Computed values

Crystal, Symmetry, Theory, Result
Ba2ZnH6, P-3m1, DFT-PBEsol, elastic tensor component C13 20.42 GPa; elastic tensor component C33 78.85 GPa; elastic tensor component C44 31.45 GPa; VRH Poisson's ratio 0.197; polycrystalline longitudinal elastic wave velocity vl 4.286 km/s; isotropic aggregate VS 2.634 km/s
Y2H2ClI3, P3m1, DFT (LDA), elastic tensor component C13 8.91 GPa; elastic tensor component C33 32.36 GPa; elastic tensor component C44 7.24 GPa; VRH Poisson's ratio 0.248
trigonal BaSn2Te3, P-3m1, DFT-PBEsol, elastic tensor component C13 33.54 GPa; elastic tensor component C33 63.40 GPa; elastic tensor component C44 38.96 GPa; VRH Poisson's ratio 0.262; polycrystalline longitudinal elastic wave velocity vl 3.441 km/s; isotropic aggregate VS 1.953 km/s
B5N4As, I-4, DFT-PBEsol, elastic tensor component C13 149.2 GPa; elastic tensor component C33 587.1 GPa; elastic tensor component C44 316.2 GPa; VRH Poisson's ratio 0.146; Vickers hardness predicted by an empirical model 40.97 GPa; polycrystalline longitudinal elastic wave velocity vl 12.40 km/s